Calculated properties

Mn6Ir2N (space group Pmma, #51) | r2SCAN | atomic volume: 13.0 Å³ per atom
kieserite-type CoSO4·H2O | r2SCAN | maximum atomic magnetic moment μ_max: 2.59 μB | magnetization: 0.00 T | magnetic energy difference ΔE = E_other − E_FM (lowest-energy other order): -10 meV per magnetic atom
K2Cu2GeS4 (space group C222, #21) | r²SCAN+rVV10 | atomic volume: 21.9 Å³ per atom
Fe3O4 (space group Imma) | r²SCANh | mass density: 5.18 g/cm^3; vs lab value: Fe3O4 (magnetite, Fd-3m): density = 5.1 g/cm³ (296 K)